threefold-coordinated oxygen vacancy adjacent to La and Y in HfO2 at Δμ(O) = −4 eV by VASP (PBEsol, Makov-Payne) → thermodynamic trap depth for the first electron 1.01 eV, optical ionization energy of the first trapped electron 1.86 eV, U (correlation energy) 0.950 eV, binding energy E_bind 1.74 eV